First-principles data

Compound & System & Theory & Remark & IS energy vs. isolated neutral passivated site + HCl(g) [eV] & Transition-state energy E$_{TS}$ referenced to the isolated neutral passivated dangling bond and HCl(g) [eV] & Product-state energy referenced to the isolated neutral passivated defect and gaseous HCl [eV] & ΔE$_{rxn}$ (separated reactants → separated products) [eV] \\
\hline
SiO$_2$/Si(001) (model 3) & Si dangling bond (backed by three Si, a centre of the Pb family) near the interface, 0.9 Å into the Si from interface 1, total charge 0, reaction: Si-H + HCl → Si-Cl + H2 & HSE & one path at one site in one model; not checked against measurements & 0.75 & 1.71 & 0.02 & -0.36 \\